First-principles data

| compound | symmetry | system | method | max. long-lived d moment (PM state) [μB] | maximum short-time (τ = 0) d-shell moment [μB] | quasiparticle mass enhancement |
|---|---|---|---|---|---|---|
| NiPt | R-3m | +1.5% biaxial strain in the (10-10) plane | PBEsol+DMFT | 0.553 | 1.062 | 2.435 |
| ScTi<sub>2</sub>N<sub>3</sub> | #164 | on the lattice of ScHf2N3 | PBEsol+DMFT | 0.111 | 1.410 | 1.215 |